Crystal; Space group; System; Method; Remark; Surface energy per unit area [J m⁻²]
tetragonal Ti4RuPd (101) surface; P4/mmm; 8.7 Å film; PBEsol; -; 2.4
orthorhombic GdRu2B2 (010) surface; Fddd; 6.7 Å film; HSE06; doubtful: it includes the strain energy of another functional's geometry; 2.2
tetragonal Fe4CoPt3 (100) surface; I4/mmm; 9.4 Å film; EAM (force field); -; 2.5
rhombohedral LaYPS (11-20) surface; R3m; 10.1 Å film; r2SCAN; -; 1.3
tetragonal BaZrN2 (100) surface; P4/nmm; 4.1 Å film; HSE06; -; 0.8
monoclinic Tl2Se5 (110) surface; C2/m; 12.3 Å film; BEEF-vdW; doubtful: it includes the strain energy of another functional's geometry; 0.2
tetragonal Pd4Cu5 (110) surface; I4/mmm; 22.6 Å film; MACE-MPA-0 (machine-learned potential); -; 1.4
tetragonal SrNiSi3 (100) surface; I4mm; 6.2 Å film; MACE-MPA-0 (machine-learned potential); -; 0.9